First-principles data

Ru5Al (P-62m) / GGA-PBEsol / phonon resistivity ρph perpendicular to c at T = 300 K: 53.70 μΩ·cm / e-ph resistivity at 300 K (I ∥ c): 57.37 μΩ·cm / electron-phonon coupling parameter: 0.848 / electron mean free path at 300 K: 1.899 nm
ZrPdSn (P63mc) / GGA-PBEsol (remark: doubtful) / phonon resistivity ρph perpendicular to c at T = 300 K: 40.28 μΩ·cm / e-ph resistivity at 300 K (I ∥ c): 82.08 μΩ·cm / electron-phonon coupling parameter: 0.214 / electron mean free path at 300 K: 17.35 nm
WPd6Zn (P4/mmm) / r²SCAN / phonon resistivity ρph perpendicular to c at T = 300 K: 33.98 μΩ·cm / e-ph resistivity at 300 K (I ∥ c): 80.59 μΩ·cm / electron-phonon coupling parameter: 0.253 / electron mean free path at 300 K: 8.737 nm
NbTaCN (P31m, No. 157) / r²SCAN / phonon resistivity ρph perpendicular to c at T = 300 K: 56.05 μΩ·cm / e-ph resistivity at 300 K (I ∥ c): 71.22 μΩ·cm / electron-phonon coupling parameter: 0.723 / electron mean free path at 300 K: 3.852 nm
Nb₂SiC (P6₃/mmc, No. 194), fixed Nb₂GaC cell / r²SCAN / phonon resistivity ρph perpendicular to c at T = 300 K: 23.22 μΩ·cm / e-ph resistivity at 300 K (I ∥ c): 43.39 μΩ·cm / electron-phonon coupling parameter: 0.794 / electron mean free path at 300 K: 3.860 nm
VW₂B₂ (P4/mbm, No. 127) / r²SCAN / phonon resistivity ρph perpendicular to c at T = 300 K: 15.20 μΩ·cm / e-ph resistivity at 300 K (I ∥ c): 36.59 μΩ·cm / electron-phonon coupling parameter: 0.419 / electron mean free path at 300 K: 6.580 nm
RhPt3 (I4/mmm) / r²SCAN / phonon resistivity ρph perpendicular to c at T = 300 K: 11.98 μΩ·cm / e-ph resistivity at 300 K (I ∥ c): 14.79 μΩ·cm / electron-phonon coupling parameter: 0.658 / electron mean free path at 300 K: 3.847 nm
NaBaNb₂O₆ (P4/mmm, No. 123) / r²SCAN / phonon resistivity ρph perpendicular to c at T = 300 K: 16.97 μΩ·cm / e-ph resistivity at 300 K (I ∥ c): 15.87 μΩ·cm / electron-phonon coupling parameter: 0.215 / electron mean free path at 300 K: 13.64 nm
BaSrCu₂Ga₂ (P-3m1, No. 164), fixed BaSrPd₂Ga₂ cell / r²SCAN / phonon resistivity ρph perpendicular to c at T = 300 K: 31.84 μΩ·cm / e-ph resistivity at 300 K (I ∥ c): 77.18 μΩ·cm / electron-phonon coupling parameter: 0.651 / electron mean free path at 300 K: 3.734 nm
Ti₂AlC MAX phase / r²SCAN / phonon resistivity ρph perpendicular to c at T = 300 K: 8.393 μΩ·cm / e-ph resistivity at 300 K (I ∥ c): 32.82 μΩ·cm / electron-phonon coupling parameter: 0.161 / electron mean free path at 300 K: 15.65 nm; vs measured: resistivity = 36 μΩ cm (211 MAX phase, 300 K), resistivity = 39 μΩ cm (300 K)
Mg₂TiCu (I4/mmm, No. 139), fixed Mg₂ZrCu cell / r²SCAN / phonon resistivity ρph perpendicular to c at T = 300 K: 46.95 μΩ·cm / e-ph resistivity at 300 K (I ∥ c): 57.89 μΩ·cm / electron-phonon coupling parameter: 0.415 / electron mean free path at 300 K: 5.309 nm
Sr₂RhAl (R3m, No. 160) / r²SCAN / phonon resistivity ρph perpendicular to c at T = 300 K: 16.43 μΩ·cm / e-ph resistivity at 300 K (I ∥ c): 36.69 μΩ·cm / electron-phonon coupling parameter: 0.275 / electron mean free path at 300 K: 10.62 nm
cubic Laves phase ZrCo₂, under uniaxial strain of +0.8% in the [001] direction / GGA-PBEsol / phonon resistivity ρph perpendicular to c at T = 300 K: 43.08 μΩ·cm / e-ph resistivity at 300 K (I ∥ c): 42.27 μΩ·cm / electron-phonon coupling parameter: 0.521 / electron mean free path at 300 K: 2.195 nm
YPd₆Ga (P4/mmm, No. 123) / r²SCAN / phonon resistivity ρph perpendicular to c at T = 300 K: 30.52 μΩ·cm / e-ph resistivity at 300 K (I ∥ c): 25.67 μΩ·cm / electron-phonon coupling parameter: 0.344 / electron mean free path at 300 K: 8.854 nm
BaNiZnAs₂ (I-4m2, No. 119) / r²SCAN / phonon resistivity ρph perpendicular to c at T = 300 K: 45.22 μΩ·cm / e-ph resistivity at 300 K (I ∥ c): 108.2 μΩ·cm / electron-phonon coupling parameter: 0.766 / electron mean free path at 300 K: 3.043 nm
Sc₃Ru₂Al (P4/mmm, No. 123) / r²SCAN / phonon resistivity ρph perpendicular to c at T = 300 K: 8.212 μΩ·cm / e-ph resistivity at 300 K (I ∥ c): 19.39 μΩ·cm / electron-phonon coupling parameter: 0.250 / electron mean free path at 300 K: 13.70 nm
HfVN₂ (P-6, No. 174), fixed NbVN₂ cell / r²SCAN / phonon resistivity ρph perpendicular to c at T = 300 K: 50.45 μΩ·cm / e-ph resistivity at 300 K (I ∥ c): 77.82 μΩ·cm / electron-phonon coupling parameter: 0.517 / electron mean free path at 300 K: 2.415 nm
BaSr (P6₃/mmc, No. 194) / r²SCAN (remark: doubtful) / phonon resistivity ρph perpendicular to c at T = 300 K: 67.87 μΩ·cm / e-ph resistivity at 300 K (I ∥ c): 67.46 μΩ·cm / electron mean free path at 300 K: 6.858 nm
IrRu2 (I4/mmm) / GGA-PBEsol / phonon resistivity ρph perpendicular to c at T = 300 K: 7.646 μΩ·cm / e-ph resistivity at 300 K (I ∥ c): 8.867 μΩ·cm / electron-phonon coupling parameter: 0.566 / electron mean free path at 300 K: 6.143 nm
Nb₂Pd (P4/nmm, No. 129) / r²SCAN / phonon resistivity ρph perpendicular to c at T = 300 K: 19.04 μΩ·cm / e-ph resistivity at 300 K (I ∥ c): 32.52 μΩ·cm / electron-phonon coupling parameter: 0.559 / electron mean free path at 300 K: 5.664 nm
CaGeN (P4/nmm, No. 129) / GGA-PBEsol / phonon resistivity ρph perpendicular to c at T = 300 K: 12.73 μΩ·cm / e-ph resistivity at 300 K (I ∥ c): 166.6 μΩ·cm / electron-phonon coupling parameter: 0.519 / electron mean free path at 300 K: 10.12 nm
ZrIrAuZn (I-4m2, No. 119) / r²SCAN (remark: doubtful) / phonon resistivity ρph perpendicular to c at T = 300 K: 48.50 μΩ·cm / e-ph resistivity at 300 K (I ∥ c): 63.21 μΩ·cm / electron-phonon coupling parameter: 0.163 / electron mean free path at 300 K: 15.36 nm
NiAs-type vanadium phosphide, relaxed from the NiAs structure type / r²SCAN / phonon resistivity ρph perpendicular to c at T = 300 K: 35.95 μΩ·cm / e-ph resistivity at 300 K (I ∥ c): 21.57 μΩ·cm / electron-phonon coupling parameter: 0.277 / electron mean free path at 300 K: 5.418 nm
SrRhIrGe2 (I-4m2) / r²SCAN / phonon resistivity ρph perpendicular to c at T = 300 K: 23.64 μΩ·cm / e-ph resistivity at 300 K (I ∥ c): 10.91 μΩ·cm / electron-phonon coupling parameter: 0.222 / electron mean free path at 300 K: 13.69 nm
VNb₂Mo₅ (I4/mmm, No. 139) / r²SCAN / phonon resistivity ρph perpendicular to c at T = 300 K: 5.066 μΩ·cm / e-ph resistivity at 300 K (I ∥ c): 5.009 μΩ·cm / electron-phonon coupling parameter: 0.270 / electron mean free path at 300 K: 16.20 nm
Hf₄RhCd (P4/mmm, No. 123) / r²SCAN / phonon resistivity ρph perpendicular to c at T = 300 K: 24.84 μΩ·cm / e-ph resistivity at 300 K (I ∥ c): 74.25 μΩ·cm / electron-phonon coupling parameter: 0.396 / electron mean free path at 300 K: 5.366 nm
CaGaN (P4/nmm, No. 129) / GGA-PBEsol / phonon resistivity ρph perpendicular to c at T = 300 K: 9.536 μΩ·cm / e-ph resistivity at 300 K (I ∥ c): 59.36 μΩ·cm / electron-phonon coupling parameter: 0.259 / electron mean free path at 300 K: 18.45 nm
V3Mo3Al2C4 (P3m1), on the lattice of Ta3Mo3Al2C4 / GGA-PBEsol / phonon resistivity ρph perpendicular to c at T = 300 K: 60.38 μΩ·cm / e-ph resistivity at 300 K (I ∥ c): 577.9 μΩ·cm / electron-phonon coupling parameter: 0.803 / electron mean free path at 300 K: 1.658 nm
Ta3NbW4 (P4/mmm) / r²SCAN / phonon resistivity ρph perpendicular to c at T = 300 K: 6.765 μΩ·cm / e-ph resistivity at 300 K (I ∥ c): 8.289 μΩ·cm / electron-phonon coupling parameter: 0.462 / electron mean free path at 300 K: 10.79 nm
Hf₃ZrN₄ (P4/mmm, No. 123) / r²SCAN / phonon resistivity ρph perpendicular to c at T = 300 K: 15.73 μΩ·cm / e-ph resistivity at 300 K (I ∥ c): 18.71 μΩ·cm / electron-phonon coupling parameter: 0.919 / electron mean free path at 300 K: 4.341 nm
LaCo₂Ge₂ (I4/mmm, No. 139) / r²SCAN / phonon resistivity ρph perpendicular to c at T = 300 K: 30.61 μΩ·cm / e-ph resistivity at 300 K (I ∥ c): 11.79 μΩ·cm / electron-phonon coupling parameter: 0.232 / electron mean free path at 300 K: 8.053 nm
Sc₃Cu₃SiGe₂ (P-62m, No. 189) / r²SCAN (remark: doubtful) / phonon resistivity ρph perpendicular to c at T = 300 K: 63.18 μΩ·cm / e-ph resistivity at 300 K (I ∥ c): 23.42 μΩ·cm / electron-phonon coupling parameter: 0.110 / electron mean free path at 300 K: 14.33 nm